Relaxed structures from a DFT study of these cases:
- rutile TiO2 with 4 Sb for Ti and 1 Ti vacancy in 12 formula units; lowest arrangement found, stress-free
- anatase TiO2 with 4 Sb for Ti and 1 Ti vacancy in 12 formula units; lowest arrangement found, stress-free
- α-PbO2-type TiO2 with 4 Sb for Ti and 1 Ti vacancy in 12 formula units; lowest arrangement found, stress-free

They can include metastable forms, forms that only their symmetry keeps from distorting, and reference structures, such as a clean host or a free molecule. Many lattices were held, and may come from another functional. Learned potentials proposed many of the starting structures, and made any amorphous part.

A crystal, started in the rutile structure (Ti7Sb4O24), loosely relaxed in PBEsol with the lattice free:
{"group": "Pmm2", "cell": {"a": 6.533, "b": 6.591, "c": 9.083}, "sites": [["O", "2e", 0.2794, 0, 0.6465], ["O", "2e", 0.2927, 0, 0.0129], ["O", "2e", 0.3073, 0, 0.3301], ["O", "2f", 0.1902, 0.5, 0.0019], ["O", "2f", 0.1908, 0.5, 0.6681], ["O", "2f", 0.1913, 0.5, 0.331], ["O", "2g", 0, 0.1987, 0.171], ["O", "2g", 0, 0.1994, 0.8338], ["O", "2g", 0, 0.2043, 0.4969], ["O", "2h", 0.5, 0.3037, 0.1639], ["O", "2h", 0.5, 0.3079, 0.4995], ["O", "2h", 0.5, 0.3154, 0.8343], ["Sb", "1a", 0, 0, 0.3392], ["Sb", "1a", 0, 0, 0.9981], ["Sb", "1c", 0.5, 0, 0.5069], ["Sb", "1d", 0.5, 0.5, 0.3282], ["Ti", "1a", 0, 0, 0.6703], ["Ti", "1b", 0, 0.5, 0.1654], ["Ti", "1b", 0, 0.5, 0.511], ["Ti", "1b", 0, 0.5, 0.8375], ["Ti", "1c", 0.5, 0, 0.1413], ["Ti", "1d", 0.5, 0.5, 0.6882], ["Ti", "1d", 0.5, 0.5, 0.9847]]}

A crystal, started in the rutile structure (Ti7Sb4O24), loosely relaxed in PBEsol with the lattice free:
{"group": "Pmm2", "cell": {"a": 6.523, "b": 6.6, "c": 9.055}, "sites": [["O", "2e", 0.3089, 0, 0.3354], ["O", "2e", 0.3099, 0, 0.6686], ["O", "2e", 0.3099, 0, 0.0011], ["O", "2f", 0.1979, 0.5, 0.3339], ["O", "2f", 0.2041, 0.5, 0.6621], ["O", "2f", 0.207, 0.5, 0.0167], ["O", "2g", 0, 0.1841, 0.837], ["O", "2g", 0, 0.192, 0.5025], ["O", "2g", 0, 0.1958, 0.1673], ["O", "2h", 0.5, 0.2989, 0.1743], ["O", "2h", 0.5, 0.2994, 0.4934], ["O", "2h", 0.5, 0.3028, 0.8338], ["Sb", "1a", 0, 0, 0.3315], ["Sb", "1b", 0, 0.5, 0.5044], ["Sb", "1d", 0.5, 0.5, 0.0053], ["Sb", "1d", 0.5, 0.5, 0.6609], ["Ti", "1a", 0, 0, 0.6906], ["Ti", "1a", 0, 0, 0.9874], ["Ti", "1b", 0, 0.5, 0.1485], ["Ti", "1c", 0.5, 0, 0.1584], ["Ti", "1c", 0.5, 0, 0.5018], ["Ti", "1c", 0.5, 0, 0.8298], ["Ti", "1d", 0.5, 0.5, 0.3323]]}

A crystal, started in the rutile structure (Ti7Sb4O24), loosely relaxed in PBEsol with the lattice free:
{"group": "Pm", "cell": {"a": 6.558, "b": 6.566, "c": 9.061, "beta": 90.03}, "sites": [["O", "1a", 0.3073, 0, 0.0046], ["O", "1a", 0.3079, 0, 0.3293], ["O", "1a", 0.3159, 0, 0.6668], ["O", "1a", 0.6844, 0, 0.6667], ["O", "1a", 0.6921, 0, 0.3295], ["O", "1a", 0.6928, 0, 0.0049], ["O", "1b", 0.194, 0.5, 0.6687], ["O", "1b", 0.1987, 0.5, 0.3261], ["O", "1b", 0.2006, 0.5, 0.0101], ["O", "1b", 0.8002, 0.5, 0.327], ["O", "1b", 0.8003, 0.5, 0.0105], ["O", "1b", 0.806, 0.5, 0.6688], ["O", "2c", 0.0004, 0.2211, 0.4812], ["O", "2c", 0.4995, 0.307, 0.4992], ["O", "2c", 0.4997, 0.3082, 0.1682], ["O", "2c", 0.5003, 0.306, 0.8376], ["O", "2c", 0.9998, 0.2059, 0.8377], ["O", "2c", 0.9998, 0.1961, 0.1662], ["Sb", "1a", 0, 0, 0.3439], ["Sb", "1a", 0.0001, 0, 0.9902], ["Sb", "1b", 0.0004, 0.5, 0.8425], ["Sb", "1b", 0.5001, 0.5, 0.6688], ["Ti", "1a", 0.4999, 0, 0.5171], ["Ti", "1a", 0.5001, 0, 0.1676], ["Ti", "1a", 0.5003, 0, 0.8169], ["Ti", "1b", 0.4917, 0.5, 0.3274], ["Ti", "1b", 0.4955, 0.5, 0.0103], ["Ti", "1b", 0.9915, 0.5, 0.1785], ["Ti", "1b", 0.9989, 0.5, 0.4954]]}

A crystal, started in the rutile structure (Ti7Sb4O24), loosely relaxed in PBEsol with the lattice free:
{"group": "Pmm2", "cell": {"a": 6.558, "b": 9.116, "c": 6.57}, "sites": [["O", "1a", 0, 0, 0.1822], ["O", "1a", 0, 0, 0.8115], ["O", "1c", 0.5, 0, 0.3039], ["O", "1c", 0.5, 0, 0.6947], ["O", "2f", 0.1932, 0.5, 0.496], ["O", "2f", 0.3061, 0.5, 0.9985], ["O", "2g", 0, 0.3323, 0.1886], ["O", "2g", 0, 0.3327, 0.8058], ["O", "2h", 0.5, 0.3393, 0.2956], ["O", "2h", 0.5, 0.3417, 0.6959], ["O", "4i", 0.2191, 0.1861, 0.4971], ["O", "4i", 0.3049, 0.1687, 0.9978], ["Sb", "1b", 0, 0.5, 0.9974], ["Sb", "1c", 0.5, 0, 0.9999], ["Sb", "2g", 0, 0.3233, 0.4971], ["Ti", "1d", 0.5, 0.5, 0.5273], ["Ti", "2g", 0, 0.1466, 0.9968], ["Ti", "2h", 0.5, 0.1683, 0.5022], ["Ti", "2h", 0.5, 0.3353, 0.0215]]}

A crystal, started in the rutile structure (Ti7Sb4O24), relaxed in PBEsol with the lattice free:
{"group": "Pmm2", "cell": {"a": 6.539, "b": 6.569, "c": 9.065}, "sites": [["O", "2e", 0.2803, 0, 0.1845], ["O", "2e", 0.2964, 0, 0.8307], ["O", "2e", 0.3067, 0, 0.501], ["O", "2f", 0.1917, 0.5, 0.8319], ["O", "2f", 0.192, 0.5, 0.1671], ["O", "2f", 0.1946, 0.5, 0.5006], ["O", "2g", 0, 0.1989, 0.9981], ["O", "2g", 0, 0.1992, 0.3409], ["O", "2g", 0, 0.1993, 0.6586], ["O", "2h", 0.5, 0.3067, 0.6693], ["O", "2h", 0.5, 0.307, 0.3321], ["O", "2h", 0.5, 0.3144, 0.0009], ["Sb", "1a", 0, 0, 0.8277], ["Sb", "1c", 0.5, 0, 0.3224], ["Sb", "1c", 0.5, 0, 0.6782], ["Sb", "1d", 0.5, 0.5, 0.5006], ["Ti", "1a", 0, 0, 0.1646], ["Ti", "1a", 0, 0, 0.4864], ["Ti", "1b", 0, 0.5, 0.3205], ["Ti", "1b", 0, 0.5, 0.6666], ["Ti", "1b", 0, 0.5, 0.9926], ["Ti", "1d", 0.5, 0.5, 0.1476], ["Ti", "1d", 0.5, 0.5, 0.8542]]}

A crystal, started in the rutile structure (Ti7Sb4O24), relaxed in r2SCAN+rVV10 with the lattice free:
{"group": "Pmm2", "cell": {"a": 6.521, "b": 6.545, "c": 9.062}, "sites": [["O", "2e", 0.2812, 0, 0.1843], ["O", "2e", 0.2953, 0, 0.8281], ["O", "2e", 0.3074, 0, 0.5007], ["O", "2f", 0.1918, 0.5, 0.1671], ["O", "2f", 0.1921, 0.5, 0.8316], ["O", "2f", 0.1958, 0.5, 0.5003], ["O", "2g", 0, 0.1985, 0.9971], ["O", "2g", 0, 0.199, 0.6594], ["O", "2g", 0, 0.1993, 0.3408], ["O", "2h", 0.5, 0.3058, 0.6676], ["O", "2h", 0.5, 0.3061, 0.3333], ["O", "2h", 0.5, 0.3138, 0.0009], ["Sb", "1a", 0, 0, 0.8281], ["Sb", "1c", 0.5, 0, 0.322], ["Sb", "1c", 0.5, 0, 0.6777], ["Sb", "1d", 0.5, 0.5, 0.5004], ["Ti", "1a", 0, 0, 0.1644], ["Ti", "1a", 0, 0, 0.4874], ["Ti", "1b", 0, 0.5, 0.3237], ["Ti", "1b", 0, 0.5, 0.6691], ["Ti", "1b", 0, 0.5, 0.9958], ["Ti", "1d", 0.5, 0.5, 0.1478], ["Ti", "1d", 0.5, 0.5, 0.8538]]}

A crystal, started in the rutile structure (Ti7Sb4O24), relaxed in LDA with the lattice free:
{"group": "Pmm2", "cell": {"a": 6.485, "b": 6.51, "c": 8.99}, "sites": [["O", "2e", 0.2804, 0, 0.1833], ["O", "2e", 0.2963, 0, 0.8311], ["O", "2e", 0.3064, 0, 0.5008], ["O", "2f", 0.1922, 0.5, 0.1669], ["O", "2f", 0.1922, 0.5, 0.8315], ["O", "2f", 0.1945, 0.5, 0.4998], ["O", "2g", 0, 0.1992, 0.3401], ["O", "2g", 0, 0.1993, 0.6583], ["O", "2g", 0, 0.1996, 0.9981], ["O", "2h", 0.5, 0.3065, 0.6691], ["O", "2h", 0.5, 0.3068, 0.3315], ["O", "2h", 0.5, 0.3133, 0.0006], ["Sb", "1a", 0, 0, 0.8283], ["Sb", "1c", 0.5, 0, 0.3216], ["Sb", "1c", 0.5, 0, 0.6785], ["Sb", "1d", 0.5, 0.5, 0.5002], ["Ti", "1a", 0, 0, 0.1644], ["Ti", "1a", 0, 0, 0.4868], ["Ti", "1b", 0, 0.5, 0.3235], ["Ti", "1b", 0, 0.5, 0.6695], ["Ti", "1b", 0, 0.5, 0.9962], ["Ti", "1d", 0.5, 0.5, 0.1475], ["Ti", "1d", 0.5, 0.5, 0.8536]]}

A crystal, started in the columbite structure (24 O, 4 Sb and 7 Ti atoms), loosely relaxed in PBEsol with the lattice free:
35
Lattice="4.5822 0.0137 -4.9618 4.6138 5.6042 0.0138 4.608 -5.587 5.0009" pbc="T T T"
Ti 6.854 3.671 -3.791
Sb 4.592 0.899 -3.701
O 5.634 -0.637 -2.862
O 5.808 2.22 -2.847
O 7.835 -2.198 -2.196
O 8.002 0.774 -2.108
O 3.549 0.654 -2.044
O 7.954 3.484 -2.023
Ti 4.551 -1.029 -1.282
Ti 6.902 1.831 -1.205
Sb 11.535 1.974 -1.183
O 5.861 -2.096 -0.36
O 1.093 0.64 -0.393
O 5.644 0.696 -0.416
O 10.358 0.685 -0.361
O 5.857 3.455 -0.365
O 10.578 -2.236 -0.273
O 3.551 -0.632 0.367
O 12.779 -0.615 0.427
O 3.403 2.16 0.429
O 7.969 2.19 0.409
O 8.017 -3.353 0.454
O 8.092 -0.571 0.593
Sb 9.246 0.874 1.228
Ti 2.39 -1.853 1.254
Ti 6.928 -1.69 1.341
Sb 4.608 0.857 1.303
O 5.702 -0.594 2.001
O 5.862 -3.456 2.143
O 5.808 2.194 2.119
O 10.27 -0.638 2.17
O 7.967 -2.132 2.952
O 8.205 0.656 2.972
Ti 6.824 -3.652 3.773
Ti 9.245 -1.071 3.783

A crystal, started in the columbite structure (24 O, 4 Sb and 7 Ti atoms), loosely relaxed in PBEsol with the lattice free:
35
Lattice="4.5858 -0.0004 -4.9828 4.5979 5.5915 0.0117 4.6006 -5.5831 4.9961" pbc="T T T"
Ti 6.882 3.616 -3.797
Ti 4.561 1.009 -3.609
O 5.621 -0.642 -2.91
O 5.805 2.17 -2.85
O 3.57 0.644 -2.086
O 8.002 0.754 -2.129
O 7.937 3.467 -2.053
Ti 4.551 -0.956 -1.383
Ti 6.893 1.816 -1.235
Sb 11.499 2 -1.192
O 5.838 -2.088 -0.377
O 1.044 0.623 -0.377
O 5.627 0.674 -0.429
O 10.341 0.659 -0.418
O 5.85 3.403 -0.356
O 10.549 -2.28 -0.294
O 7.997 -3.435 0.445
O 3.544 -0.646 0.368
O 3.379 2.126 0.425
O 7.939 2.174 0.391
O 12.716 -0.661 0.474
O 8.086 -0.597 0.584
Sb 9.228 0.879 1.153
Ti 2.361 -1.806 1.266
Ti 6.903 -1.721 1.298
Sb 4.605 0.817 1.3
O 5.706 -0.627 1.999
O 5.848 -3.48 2.128
O 10.26 -0.654 2.124
O 5.799 2.166 2.109
O 3.262 -2.213 2.762
O 7.955 -2.167 2.932
O 8.161 0.65 2.94
Ti 6.788 -3.637 3.795
Sb 9.21 -0.919 3.825

A crystal, started in the columbite structure (24 O, 4 Sb and 7 Ti atoms), loosely relaxed in PBEsol with the lattice free:
35
Lattice="4.61 0.0143 -4.9962 4.6101 5.6088 -0.0159 4.5769 -5.5956 4.9815" pbc="T T T"
Sb 6.917 3.652 -3.775
Ti 4.709 0.94 -3.695
O 5.723 -0.646 -2.895
O 5.879 2.18 -2.858
O 3.646 0.539 -2.214
O 7.969 -2.101 -2.137
O 8.167 0.726 -2.095
O 7.93 3.503 -2.042
Ti 4.473 -0.75 -1.342
Sb 11.5 2.005 -1.296
Ti 9.216 -0.909 -1.237
Ti 6.957 1.782 -1.155
O 5.883 -2.061 -0.439
O 10.33 -1.987 -0.368
O 5.649 0.698 -0.4
O 10.246 0.722 -0.428
O 5.878 3.44 -0.39
O 0.942 0.564 -0.28
O 8.104 -0.556 0.346
O 7.968 -3.396 0.404
O 3.567 -0.62 0.42
O 12.674 -0.599 0.379
O 7.942 2.203 0.385
O 3.484 2.216 0.556
Ti 2.311 -1.735 1.18
Ti 4.564 0.991 1.216
Ti 9.264 1.08 1.194
Sb 6.917 -1.843 1.308
O 5.731 -3.334 1.882
O 5.864 2.185 2.047
O 5.648 -0.587 2.136
O 10.277 -0.56 2.055
O 8.144 0.688 2.846
O 8.037 -2.119 2.88
Sb 9.222 -0.855 3.737

A crystal, started in the columbite structure (24 O, 4 Sb and 7 Ti atoms), loosely relaxed in PBEsol with the lattice free:
35
Lattice="4.5934 -0.0069 -4.9997 4.5998 5.591 0.0135 4.5956 -5.5754 4.994" pbc="T T T"
Sb 4.629 0.85 -3.861
Ti 6.902 3.83 -3.756
O 5.683 -0.67 -2.914
O 5.848 2.106 -2.873
O 7.946 -2.163 -2.103
O 3.595 0.666 -2.076
O 8.162 0.655 -2.137
O 7.952 3.417 -2.082
Sb 9.192 -0.876 -1.306
Ti 11.515 1.893 -1.262
Sb 4.612 -0.913 -1.214
Ti 6.795 1.988 -1.236
O 5.841 -2.181 -0.415
O 10.442 -2.116 -0.408
O 5.642 0.639 -0.377
O 10.213 0.683 -0.422
O 1.175 0.791 -0.408
O 5.963 3.32 -0.316
O 7.931 -3.418 0.375
O 3.531 -0.657 0.428
O 8.119 -0.645 0.392
O 7.98 2.12 0.427
O 3.387 2.158 0.402
O 12.682 -0.606 0.563
Ti 2.319 -1.947 1.151
Ti 4.581 1.091 1.266
Ti 6.925 -1.923 1.366
Sb 9.188 0.834 1.361
O 5.652 -0.634 2.046
O 10.31 -0.634 1.964
O 5.817 -3.435 2.108
O 5.827 2.179 2.122
O 7.829 -2.218 2.814
O 8.009 0.755 2.903
Ti 6.935 -3.642 3.762

A crystal, started in the columbite structure (24 O, 4 Sb and 7 Ti atoms), loosely relaxed in PBEsol with the lattice free:
35
Lattice="4.6153 0.0113 -4.9831 4.6019 5.6005 -0.025 4.5924 -5.615 4.9746" pbc="T T T"
Ti 4.637 1.006 -3.754
Ti 6.916 3.8 -3.661
O 5.669 -0.67 -2.906
O 5.867 2.162 -2.891
O 7.934 -2.155 -2.129
O 3.558 0.626 -2.143
O 8.081 0.708 -2.083
O 7.921 3.458 -2.117
Ti 4.659 -0.997 -1.324
Ti 9.246 -1.022 -1.256
Ti 6.875 1.845 -1.278
Sb 11.515 1.997 -1.205
O 5.712 -2.181 -0.555
O 5.641 0.664 -0.451
O 10.503 -2.19 -0.381
O 1.105 0.61 -0.36
O 10.327 0.648 -0.415
O 5.867 3.452 -0.402
O 8.271 -0.563 0.241
O 8.088 -3.542 0.367
O 3.547 -0.653 0.363
O 12.762 -0.699 0.405
O 3.354 2.131 0.439
O 7.918 2.198 0.366
Ti 2.268 -1.8 1.144
Sb 9.141 0.87 1.212
Sb 4.616 0.84 1.26
O 5.851 2.189 2.033
O 5.737 -3.473 2.098
O 10.229 -0.684 2.096
O 5.546 -0.565 2.21
O 8.082 0.594 2.902
O 8.071 -2.246 3.064
Sb 6.886 -3.72 3.66
Ti 9.102 -1.023 3.775

A crystal, started in the columbite structure (24 O, 4 Sb and 7 Ti atoms), relaxed in PBEsol with the lattice free:
35
Lattice="4.5915 -0.0077 -4.9526 4.6037 5.6001 0.0199 4.6184 -5.5945 4.9689" pbc="T T T"
Ti 4.633 1 -3.696
Ti 6.821 3.778 -3.715
O 5.613 -0.667 -2.886
O 5.802 2.147 -2.855
O 7.829 -2.232 -2.211
O 3.542 0.607 -2.1
O 8.005 0.733 -2.108
O 7.937 3.455 -2.065
Ti 4.587 -1.023 -1.368
Ti 6.892 1.807 -1.24
Sb 11.531 1.934 -1.192
O 5.847 -2.13 -0.384
O 1.067 0.578 -0.359
O 10.353 0.644 -0.365
O 5.629 0.655 -0.44
O 5.835 3.431 -0.38
O 10.585 -2.266 -0.246
O 8.027 -3.454 0.439
O 3.547 -0.662 0.353
O 12.778 -0.673 0.434
O 3.419 2.124 0.431
O 7.943 2.163 0.39
O 8.097 -0.615 0.545
Ti 2.357 -1.839 1.238
Sb 9.206 0.851 1.197
Ti 6.922 -1.722 1.262
Sb 4.614 0.791 1.3
O 5.726 -0.638 1.992
O 5.841 -3.452 2.09
O 5.791 2.155 2.1
O 10.245 -0.642 2.155
O 7.973 -2.174 2.909
O 8.186 0.63 2.947
Sb 6.914 -3.711 3.749
Ti 9.216 -1.026 3.881

A crystal, started in the columbite structure (24 O, 4 Sb and 7 Ti atoms), loosely relaxed in r2SCAN+rVV10 with the lattice free:
35
Lattice="4.5799 -0.007 -4.947 4.589 5.5894 0.0162 4.5999 -5.5839 4.9576" pbc="T T T"
Ti 4.616 0.996 -3.694
Ti 6.799 3.768 -3.726
O 5.601 -0.661 -2.88
O 5.783 2.145 -2.853
O 7.817 -2.228 -2.198
O 3.52 0.614 -2.095
O 7.987 0.725 -2.108
O 7.915 3.447 -2.065
Ti 4.57 -1.018 -1.361
Ti 6.874 1.8 -1.24
Sb 11.498 1.929 -1.201
O 5.828 -2.134 -0.394
O 1.07 0.584 -0.366
O 5.61 0.656 -0.428
O 10.325 0.658 -0.366
O 5.816 3.425 -0.382
O 10.536 -2.262 -0.265
O 7.998 -3.447 0.425
O 3.536 -0.656 0.36
O 12.734 -0.668 0.423
O 3.406 2.11 0.423
O 7.927 2.156 0.389
O 8.068 -0.609 0.528
Ti 2.353 -1.835 1.249
Sb 9.177 0.844 1.184
Ti 6.896 -1.716 1.253
Sb 4.596 0.79 1.301
O 5.706 -0.633 1.992
O 5.816 -3.457 2.081
O 10.21 -0.638 2.134
O 5.772 2.142 2.096
O 7.945 -2.176 2.902
O 8.155 0.637 2.925
Sb 6.884 -3.697 3.734
Ti 9.189 -1.023 3.861

A crystal, started in the columbite structure (24 O, 4 Sb and 7 Ti atoms), loosely relaxed in LDA with the lattice free:
35
Lattice="4.5568 -0.0075 -4.9152 4.5664 5.5422 0.0172 4.5801 -5.5381 4.9283" pbc="T T T"
Ti 4.595 0.98 -3.666
Ti 6.767 3.737 -3.686
O 5.571 -0.655 -2.865
O 5.757 2.13 -2.835
O 7.779 -2.204 -2.194
O 3.512 0.599 -2.081
O 7.94 0.718 -2.09
O 7.873 3.413 -2.053
Ti 4.551 -1.012 -1.352
Ti 6.833 1.792 -1.23
Sb 11.448 1.911 -1.19
O 5.798 -2.114 -0.381
O 1.058 0.568 -0.358
O 5.577 0.646 -0.437
O 10.276 0.63 -0.374
O 5.789 3.39 -0.376
O 10.492 -2.239 -0.253
O 3.517 -0.651 0.343
O 7.962 -3.418 0.437
O 12.676 -0.658 0.429
O 3.387 2.109 0.43
O 7.879 2.143 0.385
O 8.033 -0.614 0.528
Ti 2.335 -1.816 1.228
Ti 6.866 -1.715 1.249
Sb 9.134 0.838 1.173
Sb 4.574 0.786 1.295
O 5.684 -0.631 1.978
O 5.795 -3.417 2.063
O 10.164 -0.634 2.138
O 5.748 2.14 2.08
O 7.91 -2.155 2.883
O 8.126 0.619 2.916
Sb 6.853 -3.674 3.716
Ti 9.139 -1.014 3.843
